Within r²SCAN, Ti3HfSi3Ge (space group #6) is found to have an electronic density of states near the Fermi level (within about 0.2 eV) of 0.267 states/eV per atom.

corundum-type Ti2O3 (space group #167) (+1.5% [0001] uniaxial strain) was studied in GFN1-xTB (tight binding), where its electronic density of states near the Fermi level (within about 0.2 eV) equals 1.840 states/eV per atom, its strain-induced change in total energy equals 1.306 meV/atom and its stress along the uniaxial loading direction (positive for tension) equals 2.143 GPa.

Within GGA-PBEsol, Bi (space group P4/nmm) is found to have an electronic density of states near the Fermi level (within about 0.2 eV) of 0.564 states/eV per atom.

Ni5PdFeMn (space group #38) ((001)-plane biaxial strain: +1.5%) was studied in GGA-PBE, where its electronic density of states near the Fermi level (within about 0.2 eV) equals 0.718 states/eV per atom, its degree of spin polarisation around EF equals -46.93 %, its highest spin magnetic moment among all atomic sites equals 3.473 Bohr magnetons, its strain-induced change in total energy equals 3.657 meV/atom and its mean in-plane stress (negative in compression) equals 3.191 GPa.

Within revPBE, NiAs-type TiSe is found to have an electronic density of states near the Fermi level (within about 0.2 eV) of 0.667 states/eV per atom and a mean magnitude of the group velocity on the Fermi surface of 2.522 10⁵ m/s.

Within LAK, ZrHf4N5 (space group #139) ((001)-plane biaxial strain: +1%) is found to have an electronic density of states near the Fermi level (within about 0.2 eV) of 0.304 states/eV per atom.

A freestanding sheet of HgGeSe3 was studied in LDA, where its electronic density of states near the Fermi level (within about 0.2 eV) equals 0.517 states/eV per atom.

Ti3TaSi2Ge2 (space group #47) was studied in GGA-PBEsol, where its electronic density of states near the Fermi level (within about 0.2 eV) equals 0.609 states/eV per atom.

Within GGA-PBE, CoFeCeGe2 (space group #119) ((001)-plane biaxial strain: +2%) (remark: doubtful) is found to have an electronic density of states near the Fermi level (within about 0.2 eV) of 1.262 states/eV per atom.

NbP (space group #187) was studied in BLYP, where its electronic density of states near the Fermi level (within about 0.2 eV) equals 0.344 states/eV per atom.

Within r²SCAN, PtNiTe2 (space group #164) (keeping the PdPtTe2 lattice) is found to have an electronic density of states near the Fermi level (within about 0.2 eV) of 0.651 states/eV per atom and a mean magnitude of the group velocity on the Fermi surface of 4.843 10⁵ m/s.

InAgTi2 (space group #99) (-1% [100] uniaxial strain) was studied in GGA-PBE, where its electronic density of states near the Fermi level (within about 0.2 eV) equals 0.947 states/eV per atom and its mean magnitude of the group velocity on the Fermi surface equals 2.706 10⁵ m/s.

SiIn (space group #216) was studied in GGA-PBE, where its electronic density of states near the Fermi level (within about 0.2 eV) equals 0.712 states/eV per atom, its mean magnitude of the group velocity on the Fermi surface equals 6.627 10⁵ m/s and its relative total energy (I-4m2 phase taken as zero) equals 56.01 meV/atom.

Within r²SCAN+D3(BJ), Al2PSb (space group #123) (P = 3 GPa) is found to have an electronic density of states near the Fermi level (within about 0.2 eV) of 0.448 states/eV per atom.

SrIr2 (space group Fd-3m) (+2% biaxial strain in the (001) plane, other dimensions held) was studied in GGA-PBE, where its electronic density of states near the Fermi level (within about 0.2 eV) equals 1.067 states/eV per atom.

Within GGA-PBE, AlB2-type VB2 (+0.8% [1-100] uniaxial strain) is found to have an electronic density of states near the Fermi level (within about 0.2 eV) of 0.412 states/eV per atom, a mean magnitude of the group velocity on the Fermi surface of 4.815 10⁵ m/s, a strain-induced change in total energy of 0.963 meV/atom and a stress along the uniaxial loading direction (positive for tension) of 4.937 GPa.